First-principles data

Task: estimate the AFQMC result for MgHN in Ama2.
Answer: cohesive energy 3.652 eV/atom

Q: What does AFQMC give for hexagonal CsCaCO3F in P-6m2?
A: The cohesive energy is 5.303 eV/atom.

Task: estimate the AFQMC result for cubic Cu3As in Pm-3m.
Answer: cohesive energy 3.029 eV/atom

Task: estimate the AFQMC result for orthorhombic BeHF in I212121.
Answer: cohesive energy 4.007 eV/atom

Q: What does AFQMC give for trigonal MgCdSTe in P3m1?
A: The cohesive energy is 2.953 eV/atom.

Q: What does AFQMC give for rhombohedral CdAlPSe in R3m?
A: The cohesive energy is 3.404 eV/atom.

Task: estimate the AFQMC result for tetragonal RbLiMgSe2 in I-4m2.
Answer: cohesive energy 3.356 eV/atom

Q: What does AFQMC give for CsHF2 in R-3m?
A: The cohesive energy is 3.609 eV/atom.

In experiments on LiI (Fm-3m), the cohesive energy is 128.5 kcal/mol.
Q: What does AFQMC give for LiI in P63/mmc?
A: The cohesive energy is 2.913 eV/atom.

Q: What does AFQMC give for AlB2As3 in Cm?
A: The cohesive energy is 4.172 eV/atom.

Task: estimate the AFQMC result for cubic MgSiO3 perovskite.
Answer: cohesive energy 5.577 eV/atom

Task: estimate the AFQMC result for Na2SrO2 in P-3m1.
Answer: cohesive energy 3.872 eV/atom

Q: What does AFQMC give for orthorhombic BaCa2O3 in Immm?
A: The cohesive energy is 5.257 eV/atom.

Task: estimate the AFQMC result for trigonal BaBeAsH in P3m1.
Answer: cohesive energy 3.507 eV/atom

Q: What does AFQMC give for trigonal Ca2H3Br in P-3m1?
A: The cohesive energy is 3.065 eV/atom.

Q: What does AFQMC give for SrInGeH in P3m1?
A: The cohesive energy is 3.102 eV/atom.

Measurements on SrO (Fm-3m) find a cohesive energy of 1002 kJ/mol, or 5.193 eV per atom (atomization energy of the solid, per formula unit).
Q: What does AFQMC give for zinc-blende SrO?
A: The cohesive energy is 4.965 eV/atom.

Q: What does AFQMC give for orthorhombic SiH3I in Pmn21?
A: The cohesive energy is 2.772 eV/atom.

Q: What does AFQMC give for rhombohedral Sr2LiO2Br in R-3m?
A: The cohesive energy is 4.516 eV/atom.

Task: estimate the AFQMC result for AlPSiS in P3m1.
Answer: cohesive energy 4.352 eV/atom

Q: What does AFQMC give for CsKClI in R3m?
A: The cohesive energy is 3.066 eV/atom.

Task: estimate the AFQMC result for rhombohedral CsLiH2 in R3m.
Answer: cohesive energy 1.881 eV/atom

Q: What does AFQMC give for KHCl2 in I4/mcm?
A: The cohesive energy is 2.922 eV/atom.

Q: What does AFQMC give for tetragonal Tl2SeBr6 in I4/m?
A: The cohesive energy is 2.287 eV/atom.

Q: What does AFQMC give for CsNaZnS2 in I-4m2?
A: The cohesive energy is 2.998 eV/atom.

Q: What does AFQMC give for orthorhombic MgGa2GeN4 in Pmm2?
A: The cohesive energy is 4.482 eV/atom.

Q: What does AFQMC give for monoclinic NaLi5O6 in Cm?
A: The cohesive energy is 3.625 eV/atom.

Q: What does AFQMC give for trigonal MgGeTeO6 in P312?
A: The cohesive energy is 4.544 eV/atom.

Q: What does AFQMC give for rhombohedral CdInPS in R3m?
A: The cohesive energy is 3.133 eV/atom.

Q: What does AFQMC give for trigonal Ca2NH in P-3m1?
A: The cohesive energy is 3.451 eV/atom.

Q: What does AFQMC give for AgAlS2 in P3m1?
A: The cohesive energy is 4.007 eV/atom.

Q: What does AFQMC give for tetragonal Cs2MgH4 in I4/mmm?
A: The cohesive energy is 2.126 eV/atom.